First-principles data

With DFT (r2SCAN), we obtain for Na4Li7Cu3SnTe9 (C2221) a volume of 25 Å³/atom.
Calculations on Pd2InF7 (P-1) with DFT (r2SCAN) (remark: the magnetic order is undecided) yield a magnetic moment of 0.1 μB/atom.
Calculations on NiGe2O5 (P-1) with r2SCAN+U yield a formation energy of -1.7 eV/atom.
Calculations on Li2(OH)Cl (Pnma) with hybrid DFT (HSE06) yield a calculated band gap of 6.9 eV.
Calculations on Ni2InAlO5 (P21) with hybrid DFT (HSE06) yield a calculated least direct gap of 3.38 eV and a density of 5.93 g/cm³.
With r2SCAN+rVV10, we obtain for ScPS4 (Pnna) a magnetic moment of 0.0 μB/atom.
Calculations on Ni2V2O7 (C2/c) with hybrid DFT (HSE06) yield a mean altermagnetic splitting in HSE06 of 0.055 eV.
Calculations on NbMnSi (P-62m) with DFT (r2SCAN) yield a states at Fermi level of 0.557 per eV per atom.
Calculations on Fe2P (P-62m) with DFT (r2SCAN) yield a shear modulus of 117 GPa and a Young's modulus of 300 GPa.
With DFT (r2SCAN), we obtain for defect chalcopyrite HgAl2Se4 (I-4) a density of 5.19 g/cm³, an energy above competing phases of -36 meV/atom and a cohesive energy of 3.37 eV/atom. As measured, HgAl2Se4 (spinel, Fd-3m) has a density of 6.06 g/cm³ (metastable high-pressure phase, X-ray density).
With r2SCAN linear response, we obtain for YOsO4 (P21/c) a magnon bandwidth by linear response of 163 meV, a Curie-Weiss temperature by linear response of -755 K, a magnon speed by linear response of 65.2 km/s and a mean-field Néel temperature by linear response of 709 K.
Calculations on CaFeScO4 (P4122) with r2SCAN+U yield a magnetic moment of 0.0 μB/atom.